## 4H-silicon carbide, Al-Al pair (Al_{Si}–Al_{Si}), in its lowest form at each charge
DD-r2SCAN results
remark: the spin is unsure; its two charges lie on unlike sites or axes; not checked against measurements
charge-state transition level (0/-1) referenced to the VBM: 0.39 eV
linear pressure coefficient of ε(0/-1) − E_VBM: 1 meV/GPa
pressure derivative of the (0/-1) level depth below the conduction-band minimum: 2 meV/GPa

## substitutional Se on the S site in a freestanding puckered GeS monolayer
r2SCAN+rVV10 results
remark: the carrier is lower when delocalised; an unsure charge correction; such values missed their lab check
charge-state transition level (+2/+1) referenced to the VBM: -0.82 eV
charge-state transition level (+2/+1) under the CBM: 2.80 eV
defect level ε(+2/+1) with respect to the vacuum level: -6.16 eV

## HfZrO4 in P21, Pt on Zr's site, an ordered alloy
DD-RSH-CAM results
remark: spin-orbit coupling matters here, and is left out; less sure for a partly filled d or f shell; the carriers may be the host's own; a charge may not be stable
charge-state transition level (+3/+1) referenced to the VBM: 1.44 eV
charge-state transition level (+3/+1) under the CBM: 5.28 eV

## stibnite (antimony trisulfide), Ca incorporated on the Sb sublattice, on the 4c site with 6 S neighbours at a mean 2.84 Å
DD-RSH-CAM results
remark: a lower state may be missing; this method missed its lab check
charge-state transition level (+1/-1) referenced to the VBM: 0.53 eV
charge-state transition level (+1/-1) under the CBM: 1.28 eV

## diamond-cubic germanium, Ga-N pair (Ga_{Ge}–N_{Ge}), in its lowest form at each charge
HSE06 results
charge-state transition level (0/-1) referenced to the VBM: 0.54 eV
linear pressure coefficient of ε(0/-1) − E_VBM: 26 meV/GPa
pressure derivative of the (0/-1) level depth below the conduction-band minimum: 25 meV/GPa

## α-alumina in R-3c, #167, W incorporated on the Al sublattice, net spin 1 μB at charge -2 and 0 μB at charge -3
HISS results
remark: one charge is never the lowest (negative U); a lower state was found; this method missed its lab check
charge-state transition level (-2/-3) referenced to the VBM: 8.32 eV
charge-state transition level (-2/-3) under the CBM: 1.12 eV

## interstitial Ti atom in organosilicate glass (SiCOH) with a single methyl group per Si, mean over cells' lowest sites
PBEsol on r2SCAN geometries results
remark: not checked against measurements; the glass is a bond-switching model
charge-state transition level (+2/+1) referenced to the VBM: 1.82 eV

## β-silicon nitride, P-vacancy pair (P_{Si}–Va_{N}), on the N site with 3 Si neighbours at a mean 1.74 Å, net spin 0 μB at charge -2 and 1 μB at charge -3
r2SCAN results
remark: it has rearranged away from the named sites; this method missed its lab check
charge-state transition level (-2/-3) referenced to the VBM: 3.31 eV
charge-state transition level (-2/-3) under the CBM: 1.68 eV

## rhombohedral lanthanum aluminate in R-3c, #167, Fe incorporated on the Al sublattice, net spin 4 μB at charge +1 and 5 μB at charge 0
HISS results
remark: this method missed its lab check
charge-state transition level (+1/0) referenced to the VBM: 1.10 eV
charge-state transition level (+1/0) under the CBM: 5.06 eV

## interstitial Ir in amorphous Na2Si2O5, mean over cells' lowest sites
DD-PBE0 on r2SCAN geometries results
remark: not checked against measurements; a learned potential made the glass; an electronic state is unsure
charge-state transition level (+3/+2) referenced to the VBM: 2.78 eV
charge-state transition level (+2/+1) referenced to the VBM: 4.71 eV

## monoclinic gallium oxide, Hf-vacancy pair (Hf_{Ga}–Va_{Ga}), on the Ga site with 4 O neighbours at a mean 1.84 Å and the Ga site with 4 O neighbours at a mean 1.84 Å, net spin 1 μB at charge -1 and 0 μB at charge -2, in a metastable form at charge -1
r2SCAN results
remark: it has rearranged away from the named sites; one charge is never the lowest (negative U); this method missed its lab check
charge-state transition level (-1/-2) referenced to the VBM: 0.71 eV
charge-state transition level (-1/-2) under the CBM: 2.31 eV

## luzonite Ga3AlAs4 in P-43m, #215, interstitial Pd, an ordered alloy
HSE06 results
remark: a lower state may be missing; less sure for a partly filled d or f shell; a charge may not be stable; this method missed its lab check
charge-state transition level (+1/0) referenced to the VBM: 0.08 eV
charge-state transition level (+1/0) under the CBM: 1.59 eV

## Bi3SbTe6 in R-3m, #166, interstitial Zn, an ordered alloy
r2SCAN+rVV10 with HSE06 band edges results
remark: a lower state may be missing; spin-orbit coupling matters here, and is left out; this method missed its lab check
charge-state transition level (+2/0) referenced to the VBM: 0.49 eV
charge-state transition level (+2/0) under the CBM: 0.21 eV

## C-type scandium oxide, Al-Zr pair (Al_{Sc}–Zr_{Sc}), in its lowest form at each charge
HSE06 results
remark: its two charges lie on unlike sites or axes; not checked against measurements
charge-state transition level (+1/0) referenced to the VBM: 5.10 eV
linear pressure coefficient of ε(+1/0) − E_VBM: 9 meV/GPa
pressure derivative of the (+1/0) level depth below the conduction-band minimum: -1 meV/GPa

## rhombohedral BaTiO3 in R3m, Mg on Ba's site
r2SCAN with HSE06 band edges results
remark: the carriers may be the host's own; a charge may not be stable; the host's gap is unsure; the carriers probably lie mostly on the host's atoms
charge-state transition level (+2/0) referenced to the VBM: 0.81 eV
charge-state transition level (+2/0) under the CBM: 3.15 eV

## zirconium silicate in I41/amd, #141, La-vacancy pair (La_{Zr}–Va_{O}), in its lowest form at each charge
DD-r2SCAN results
remark: not checked against measurements
charge-state transition level (-1/-2) referenced to the VBM: 7.01 eV
linear pressure coefficient of ε(-1/-2) − E_VBM: 18 meV/GPa
pressure derivative of the (-1/-2) level depth below the conduction-band minimum: 9 meV/GPa

## bixbyite yttrium oxide, Sb incorporated on the Y sublattice, on the Y site with 6 O neighbours at a mean 2.28 Å, net spin 0 μB at charge -2 and 1 μB at charge -3
HISS results
remark: it has rearranged away from the named sites; one charge is never the lowest (negative U); the host itself traps this carrier about as well; this method missed its lab check
charge-state transition level (-2/-3) referenced to the VBM: 6.13 eV
charge-state transition level (-2/-3) under the CBM: 0.29 eV

## alpha-gallium nitride, Mn-S pair (Mn_{Ga}–S_{N}), net spin 4 μB at charge +1 and 5 μB at charge 0, in a metastable form at charge +1
HISS results
remark: this method missed its lab check
charge-state transition level (+1/0) referenced to the VBM: 1.23 eV
charge-state transition level (+1/0) under the CBM: 2.82 eV

## 1T-hafnium disulfide in P-3m1, #164, B incorporated on the S sublattice
r2SCAN+rVV10 with HSE06 band edges results
remark: a charge may not be stable
charge-state transition level (-2/-3) referenced to the VBM: 1.74 eV
charge-state transition level (-2/-3) under the CBM: 0.11 eV

## m-zirconia, interstitial C, net spin 1 μB at charge +1 and 0 μB at charge 0
HSE06 results
remark: one charge is never the lowest (negative U)
charge-state transition level (+1/0) referenced to the VBM: 3.63 eV
charge-state transition level (+1/0) under the CBM: 1.66 eV

## rhombohedral Bi2Se3 in R-3m, Ca on Bi's site
DD-RSH-CAM + a hydrogenic model with r2SCAN's band mass results
remark: spin-orbit coupling matters here, and is left out; this method missed its lab check
charge-state transition level (0/-1) referenced to the VBM: 0.00 eV
charge-state transition level (0/-1) under the CBM: 0.75 eV

## monoclinic HfO2 in P21/c, La on Hf's site next to interstitial Cu, net spin 1 μB at charge -1 and 0 μB at charge -2
DD-r2SCAN results
remark: one charge is never the lowest (negative U)
charge-state transition level (-1/-2) referenced to the VBM: 5.35 eV
charge-state transition level (-1/-2) under the CBM: 1.23 eV

## Ga3AlP4 in P-43m, #215, Cd incorporated on the Al sublattice, an ordered alloy
HSE06 results
remark: may be too deep; not checked against measurements
charge-state transition level (0/-1) referenced to the VBM: 0.31 eV
charge-state transition level (0/-1) under the CBM: 1.97 eV

## wurtzite aluminum nitride in P63mc, #186, Ca-Si pair (Ca_{Al}–Si_{Al}), in its lowest form at each charge
HSE06 results
remark: not checked against measurements
charge-state transition level (+1/0) referenced to the VBM: 0.67 eV
linear pressure coefficient of ε(+1/0) − E_VBM: 1 meV/GPa
pressure derivative of the (+1/0) level depth below the conduction-band minimum: 42 meV/GPa